Relaxed structures from a DFT study of these cases:
- a 2-atom Mg cluster on Ir(111)
- a single Mg adatom on Ir(111)
- a 3-atom Mg cluster on Ir(111)
- a 4-atom Mg cluster on Ir(111)
- a 5-atom Mg cluster on Ir(111)
- a 6-atom Mg cluster on Ir(111)

They can include metastable forms and reference structures, such as a clean host or a free molecule. Learned potentials proposed many of the starting structures, and made any amorphous part.

A slab (Ir64Mg6), relaxed in r2SCAN+rVV10 with the first 32 atoms held:
70
Lattice="10.8442 0 0 5.4221 9.3913 0 0 0 25.1" pbc="T T F"
Ir 1.356 0.783 2
Ir 4.067 0.783 2
Ir 6.778 0.783 2
Ir 9.489 0.783 2
Ir 2.711 3.13 2
Ir 5.422 3.13 2
Ir 8.133 3.13 2
Ir 10.844 3.13 2
Ir 4.067 5.478 2
Ir 6.778 5.478 2
Ir 9.489 5.478 2
Ir 12.2 5.478 2
Ir 5.422 7.826 2
Ir 8.133 7.826 2
Ir 10.844 7.826 2
Ir 13.555 7.826 2
Ir 2.711 1.565 4.214
Ir 5.422 1.565 4.214
Ir 8.133 1.565 4.214
Ir 10.844 1.565 4.214
Ir 4.067 3.913 4.214
Ir 6.778 3.913 4.214
Ir 9.489 3.913 4.214
Ir 12.2 3.913 4.214
Ir 5.422 6.261 4.214
Ir 8.133 6.261 4.214
Ir 10.844 6.261 4.214
Ir 13.555 6.261 4.214
Ir 6.778 8.609 4.214
Ir 9.489 8.609 4.214
Ir 12.2 8.609 4.214
Ir 14.911 8.609 4.214
Ir 2.723 0.007 6.37
Ir 10.832 0.007 6.37
Ir 4.058 2.35 6.4
Ir 6.778 2.348 6.408
Ir 9.497 2.349 6.4
Ir 12.199 2.357 6.412
Ir 5.416 4.702 6.4
Ir 8.139 4.702 6.4
Ir 10.851 4.699 6.427
Ir 13.548 4.699 6.427
Ir 6.777 7.029 6.369
Ir 9.496 7.039 6.412
Ir 12.2 7.036 6.427
Ir 14.903 7.039 6.412
Ir 10.841 9.383 6.4
Ir 13.558 9.383 6.4
Ir 1.355 0.729 8.548
Ir 5.468 7.853 8.548
Ir 8.087 7.853 8.548
Ir 4.068 0.783 8.571
Ir 6.778 0.8 8.571
Ir 9.487 0.783 8.571
Ir 2.74 3.105 8.631
Ir 5.437 3.121 8.571
Ir 8.118 3.122 8.571
Ir 10.814 3.106 8.631
Ir 4.103 5.465 8.631
Ir 6.777 5.476 8.57
Ir 9.452 5.465 8.631
Ir 10.837 7.864 8.631
Ir 13.562 7.864 8.631
Ir 12.2 5.478 8.651
Mg 1.353 2.014 10.729
Mg 4.355 7.21 10.729
Mg 9.2 7.212 10.729
Mg 2.914 4.577 10.829
Mg 10.641 4.579 10.829
Mg 12.2 7.279 10.829

A slab (Ir64Mg6), relaxed in r2SCAN+rVV10 with the first 32 atoms held:
70
Lattice="10.8442 0 0 5.4221 9.3913 0 0 0 25.1" pbc="T T F"
Ir 1.356 0.783 2
Ir 4.067 0.783 2
Ir 6.778 0.783 2
Ir 9.489 0.783 2
Ir 2.711 3.13 2
Ir 5.422 3.13 2
Ir 8.133 3.13 2
Ir 10.844 3.13 2
Ir 4.067 5.478 2
Ir 6.778 5.478 2
Ir 9.489 5.478 2
Ir 12.2 5.478 2
Ir 5.422 7.826 2
Ir 8.133 7.826 2
Ir 10.844 7.826 2
Ir 13.555 7.826 2
Ir 2.711 1.565 4.214
Ir 5.422 1.565 4.214
Ir 8.133 1.565 4.214
Ir 10.844 1.565 4.214
Ir 4.067 3.913 4.214
Ir 6.778 3.913 4.214
Ir 9.489 3.913 4.214
Ir 12.2 3.913 4.214
Ir 5.422 6.261 4.214
Ir 8.133 6.261 4.214
Ir 10.844 6.261 4.214
Ir 13.555 6.261 4.214
Ir 6.778 8.609 4.214
Ir 9.489 8.609 4.214
Ir 12.2 8.609 4.214
Ir 14.911 8.609 4.214
Ir 0.008 0.005 6.392
Ir 5.419 0.011 6.387
Ir 8.131 0.009 6.395
Ir 1.364 2.335 6.378
Ir 4.064 2.339 6.415
Ir 6.773 2.359 6.409
Ir 9.49 2.356 6.395
Ir 2.717 4.697 6.398
Ir 5.429 4.687 6.414
Ir 8.134 4.704 6.431
Ir 10.834 4.696 6.403
Ir 4.069 7.031 6.392
Ir 6.78 7.042 6.403
Ir 9.484 7.042 6.404
Ir 12.198 7.033 6.389
Ir 8.135 9.384 6.404
Ir 4.069 0.729 8.601
Ir 1.345 0.784 8.576
Ir 6.791 0.771 8.57
Ir 9.485 0.778 8.569
Ir 5.42 3.125 8.625
Ir 8.144 3.117 8.63
Ir 10.873 3.103 8.568
Ir 2.657 3.159 8.576
Ir 4.046 5.492 8.579
Ir 6.758 5.473 8.628
Ir 9.507 5.479 8.63
Ir 12.211 5.485 8.576
Ir 8.122 7.845 8.62
Ir 13.555 7.828 8.562
Ir 5.374 7.854 8.569
Ir 10.897 7.852 8.563
Mg 3.924 2.319 10.668
Mg 6.681 3.823 10.816
Mg 9.768 3.835 10.784
Mg 6.554 7.16 10.764
Mg 9.686 7.255 10.756
Mg 8.203 5.549 12.678

A slab (Ir64Mg6), relaxed in r2SCAN+rVV10 with the first 32 atoms held:
70
Lattice="10.8442 0 0 5.4221 9.3913 0 0 0 25.1" pbc="T T F"
Ir 1.356 0.783 2
Ir 4.067 0.783 2
Ir 6.778 0.783 2
Ir 9.489 0.783 2
Ir 2.711 3.13 2
Ir 5.422 3.13 2
Ir 8.133 3.13 2
Ir 10.844 3.13 2
Ir 4.067 5.478 2
Ir 6.778 5.478 2
Ir 9.489 5.478 2
Ir 12.2 5.478 2
Ir 5.422 7.826 2
Ir 8.133 7.826 2
Ir 10.844 7.826 2
Ir 13.555 7.826 2
Ir 2.711 1.565 4.214
Ir 5.422 1.565 4.214
Ir 8.133 1.565 4.214
Ir 10.844 1.565 4.214
Ir 4.067 3.913 4.214
Ir 6.778 3.913 4.214
Ir 9.489 3.913 4.214
Ir 12.2 3.913 4.214
Ir 5.422 6.261 4.214
Ir 8.133 6.261 4.214
Ir 10.844 6.261 4.214
Ir 13.555 6.261 4.214
Ir 6.778 8.609 4.214
Ir 9.489 8.609 4.214
Ir 12.2 8.609 4.214
Ir 14.911 8.609 4.214
Ir 0.008 0.003 6.382
Ir 5.414 0.003 6.382
Ir 8.133 0.007 6.396
Ir 1.363 2.337 6.384
Ir 4.058 2.337 6.383
Ir 6.777 2.357 6.397
Ir 9.488 2.357 6.397
Ir 2.711 4.694 6.409
Ir 5.431 4.695 6.408
Ir 8.133 4.694 6.417
Ir 10.835 4.695 6.409
Ir 4.073 7.036 6.397
Ir 6.782 7.046 6.409
Ir 9.483 7.047 6.409
Ir 12.193 7.036 6.397
Ir 8.133 9.379 6.432
Ir 1.312 0.807 8.592
Ir 4.111 0.807 8.591
Ir 6.785 0.778 8.567
Ir 9.481 0.778 8.568
Ir 2.711 3.137 8.57
Ir 5.388 3.11 8.574
Ir 8.133 3.115 8.635
Ir 10.878 3.11 8.575
Ir 4.051 5.482 8.584
Ir 6.763 5.463 8.616
Ir 9.503 5.463 8.617
Ir 12.215 5.482 8.584
Ir 13.555 7.831 8.566
Ir 5.375 7.857 8.571
Ir 10.891 7.857 8.571
Ir 8.133 7.812 8.673
Mg 2.715 0.198 10.717
Mg 6.572 3.791 10.783
Mg 9.688 3.795 10.782
Mg 6.384 6.97 10.784
Mg 9.883 6.972 10.786
Mg 8.13 5.546 12.693

A slab (Ir64Mg6), relaxed in RPBE with the first 32 atoms held:
70
Lattice="10.9924 0 0 5.4962 9.5197 0 0 0 25.4431" pbc="T T F"
Ir 1.375 0.794 2.027
Ir 4.122 0.794 2.027
Ir 6.871 0.794 2.027
Ir 9.619 0.794 2.027
Ir 2.748 3.173 2.027
Ir 5.496 3.173 2.027
Ir 8.244 3.173 2.027
Ir 10.992 3.173 2.027
Ir 4.122 5.553 2.027
Ir 6.871 5.553 2.027
Ir 9.619 5.553 2.027
Ir 12.367 5.553 2.027
Ir 5.496 7.933 2.027
Ir 8.244 7.933 2.027
Ir 10.992 7.933 2.027
Ir 13.74 7.933 2.027
Ir 2.748 1.586 4.272
Ir 5.496 1.586 4.272
Ir 8.244 1.586 4.272
Ir 10.992 1.586 4.272
Ir 4.122 3.966 4.272
Ir 6.871 3.966 4.272
Ir 9.619 3.966 4.272
Ir 12.367 3.966 4.272
Ir 5.496 6.347 4.272
Ir 8.244 6.347 4.272
Ir 10.992 6.347 4.272
Ir 13.74 6.347 4.272
Ir 6.871 8.727 4.272
Ir 9.619 8.727 4.272
Ir 12.367 8.727 4.272
Ir 15.115 8.727 4.272
Ir 2.759 0.006 6.459
Ir 10.982 0.006 6.459
Ir 4.114 2.381 6.484
Ir 6.87 2.38 6.487
Ir 9.627 2.381 6.484
Ir 12.367 2.389 6.497
Ir 5.491 4.767 6.484
Ir 8.25 4.767 6.484
Ir 10.999 4.763 6.512
Ir 13.735 4.763 6.512
Ir 6.87 7.128 6.458
Ir 9.627 7.135 6.497
Ir 12.367 7.133 6.512
Ir 15.107 7.135 6.497
Ir 10.989 9.512 6.484
Ir 13.744 9.512 6.484
Ir 1.374 0.741 8.668
Ir 4.125 0.795 8.686
Ir 6.871 0.812 8.684
Ir 9.616 0.795 8.686
Ir 2.781 3.149 8.742
Ir 10.96 3.149 8.742
Ir 5.513 3.164 8.684
Ir 8.228 3.164 8.684
Ir 4.16 5.537 8.742
Ir 9.582 5.537 8.742
Ir 6.871 5.55 8.685
Ir 5.542 7.959 8.668
Ir 8.199 7.959 8.668
Ir 10.988 7.973 8.742
Ir 13.745 7.973 8.742
Ir 12.367 5.553 8.762
Mg 1.373 2.061 10.889
Mg 4.398 7.299 10.889
Mg 9.343 7.3 10.889
Mg 2.95 4.643 10.992
Mg 10.791 4.644 10.992
Mg 12.367 7.373 10.992

A slab (Ir64Mg6), relaxed in PBEsol with the first 32 atoms held:
70
Lattice="10.834 0 0 5.417 9.3825 0 0 0 25.0764" pbc="T T F"
Ir 1.355 0.782 1.998
Ir 4.063 0.782 1.998
Ir 6.772 0.782 1.998
Ir 9.48 0.782 1.998
Ir 2.708 3.127 1.998
Ir 5.417 3.127 1.998
Ir 8.125 3.127 1.998
Ir 10.834 3.127 1.998
Ir 4.063 5.473 1.998
Ir 6.772 5.473 1.998
Ir 9.48 5.473 1.998
Ir 12.188 5.473 1.998
Ir 5.417 7.819 1.998
Ir 8.125 7.819 1.998
Ir 10.834 7.819 1.998
Ir 13.542 7.819 1.998
Ir 2.708 1.564 4.21
Ir 5.417 1.564 4.21
Ir 8.125 1.564 4.21
Ir 10.834 1.564 4.21
Ir 4.063 3.909 4.21
Ir 6.772 3.909 4.21
Ir 9.48 3.909 4.21
Ir 12.189 3.909 4.21
Ir 5.417 6.255 4.21
Ir 8.125 6.255 4.21
Ir 10.834 6.255 4.21
Ir 13.542 6.255 4.21
Ir 6.772 8.601 4.21
Ir 9.48 8.601 4.21
Ir 12.188 8.601 4.21
Ir 14.897 8.601 4.21
Ir 2.719 0.006 6.37
Ir 10.823 0.006 6.37
Ir 4.056 2.347 6.396
Ir 6.771 2.346 6.398
Ir 9.486 2.347 6.396
Ir 12.188 2.354 6.404
Ir 5.413 4.696 6.396
Ir 8.13 4.696 6.396
Ir 10.839 4.694 6.42
Ir 13.537 4.694 6.42
Ir 6.771 7.024 6.37
Ir 9.487 7.033 6.404
Ir 12.188 7.031 6.42
Ir 14.89 7.033 6.404
Ir 10.832 9.376 6.396
Ir 13.545 9.376 6.396
Ir 1.354 0.733 8.54
Ir 5.46 7.843 8.54
Ir 8.083 7.843 8.54
Ir 4.066 0.783 8.567
Ir 6.771 0.8 8.565
Ir 9.477 0.783 8.566
Ir 2.736 3.103 8.614
Ir 5.433 3.119 8.565
Ir 8.11 3.119 8.564
Ir 10.806 3.104 8.614
Ir 4.098 5.461 8.614
Ir 6.771 5.47 8.566
Ir 9.445 5.461 8.614
Ir 12.188 5.473 8.634
Ir 10.828 7.855 8.614
Ir 13.55 7.855 8.614
Mg 1.353 2.016 10.732
Mg 4.349 7.202 10.732
Mg 9.195 7.203 10.732
Mg 2.912 4.573 10.826
Mg 10.631 4.574 10.826
Mg 12.189 7.272 10.826

A slab (Ir64Mg6), relaxed in RPBE with the first 32 atoms held:
70
Lattice="10.9924 0 0 5.4962 9.5197 0 0 0 25.4431" pbc="T T F"
Ir 1.375 0.794 2.027
Ir 4.122 0.794 2.027
Ir 6.871 0.794 2.027
Ir 9.619 0.794 2.027
Ir 2.748 3.173 2.027
Ir 5.496 3.173 2.027
Ir 8.244 3.173 2.027
Ir 10.992 3.173 2.027
Ir 4.122 5.553 2.027
Ir 6.871 5.553 2.027
Ir 9.619 5.553 2.027
Ir 12.367 5.553 2.027
Ir 5.496 7.933 2.027
Ir 8.244 7.933 2.027
Ir 10.992 7.933 2.027
Ir 13.74 7.933 2.027
Ir 2.748 1.586 4.272
Ir 5.496 1.586 4.272
Ir 8.244 1.586 4.272
Ir 10.992 1.586 4.272
Ir 4.122 3.966 4.272
Ir 6.871 3.966 4.272
Ir 9.619 3.966 4.272
Ir 12.367 3.966 4.272
Ir 5.496 6.347 4.272
Ir 8.244 6.347 4.272
Ir 10.992 6.347 4.272
Ir 13.74 6.347 4.272
Ir 6.871 8.727 4.272
Ir 9.619 8.727 4.272
Ir 12.367 8.727 4.272
Ir 15.115 8.727 4.272
Ir 0.008 0.002 6.471
Ir 5.488 0.002 6.471
Ir 8.245 0.008 6.479
Ir 1.381 2.371 6.47
Ir 4.116 2.371 6.47
Ir 6.872 2.389 6.483
Ir 9.617 2.389 6.483
Ir 2.748 4.759 6.492
Ir 5.505 4.759 6.491
Ir 8.245 4.758 6.502
Ir 10.984 4.759 6.491
Ir 4.129 7.133 6.48
Ir 6.875 7.143 6.494
Ir 9.614 7.143 6.494
Ir 12.36 7.133 6.48
Ir 8.245 9.508 6.514
Ir 1.329 0.82 8.705
Ir 4.167 0.82 8.706
Ir 6.879 0.787 8.68
Ir 9.61 0.787 8.68
Ir 2.748 3.181 8.683
Ir 5.462 3.153 8.691
Ir 8.245 3.155 8.748
Ir 11.027 3.153 8.692
Ir 6.852 5.54 8.727
Ir 9.637 5.54 8.726
Ir 4.105 5.557 8.697
Ir 12.383 5.557 8.697
Ir 13.741 7.938 8.678
Ir 5.449 7.962 8.691
Ir 11.04 7.962 8.691
Ir 8.244 7.92 8.774
Mg 2.745 0.181 10.871
Mg 6.68 3.869 10.938
Mg 9.809 3.869 10.939
Mg 6.498 7.058 10.949
Mg 9.988 7.058 10.949
Mg 8.244 5.606 12.916

A slab (Ir64Mg6), relaxed in PBEsol with the first 32 atoms held:
70
Lattice="10.834 0 0 5.417 9.3825 0 0 0 25.0764" pbc="T T F"
Ir 1.355 0.782 1.998
Ir 4.063 0.782 1.998
Ir 6.772 0.782 1.998
Ir 9.48 0.782 1.998
Ir 2.708 3.127 1.998
Ir 5.417 3.127 1.998
Ir 8.125 3.127 1.998
Ir 10.834 3.127 1.998
Ir 4.063 5.473 1.998
Ir 6.772 5.473 1.998
Ir 9.48 5.473 1.998
Ir 12.188 5.473 1.998
Ir 5.417 7.819 1.998
Ir 8.125 7.819 1.998
Ir 10.834 7.819 1.998
Ir 13.542 7.819 1.998
Ir 2.708 1.564 4.21
Ir 5.417 1.564 4.21
Ir 8.125 1.564 4.21
Ir 10.834 1.564 4.21
Ir 4.063 3.909 4.21
Ir 6.772 3.909 4.21
Ir 9.48 3.909 4.21
Ir 12.189 3.909 4.21
Ir 5.417 6.255 4.21
Ir 8.125 6.255 4.21
Ir 10.834 6.255 4.21
Ir 13.542 6.255 4.21
Ir 6.772 8.601 4.21
Ir 9.48 8.601 4.21
Ir 12.188 8.601 4.21
Ir 14.897 8.601 4.21
Ir 0.007 0.003 6.381
Ir 5.41 0.003 6.381
Ir 8.126 0.006 6.392
Ir 1.361 2.338 6.381
Ir 4.056 2.338 6.381
Ir 6.772 2.354 6.394
Ir 9.479 2.354 6.394
Ir 2.709 4.691 6.404
Ir 5.424 4.692 6.402
Ir 8.126 4.69 6.412
Ir 10.827 4.692 6.402
Ir 4.068 7.03 6.392
Ir 6.775 7.04 6.404
Ir 9.476 7.04 6.404
Ir 12.183 7.03 6.392
Ir 8.126 9.371 6.422
Ir 1.313 0.805 8.579
Ir 4.104 0.805 8.579
Ir 6.78 0.777 8.561
Ir 9.471 0.777 8.561
Ir 2.709 3.134 8.563
Ir 5.384 3.109 8.563
Ir 8.126 3.111 8.618
Ir 10.868 3.109 8.563
Ir 4.048 5.477 8.577
Ir 6.757 5.459 8.604
Ir 9.495 5.459 8.604
Ir 12.204 5.477 8.577
Ir 5.372 7.848 8.562
Ir 8.126 7.807 8.65
Ir 10.88 7.848 8.562
Ir 13.543 7.823 8.557
Mg 2.709 0.197 10.716
Mg 6.571 3.788 10.778
Mg 9.679 3.788 10.778
Mg 6.38 6.965 10.783
Mg 9.871 6.965 10.783
Mg 8.125 5.538 12.681
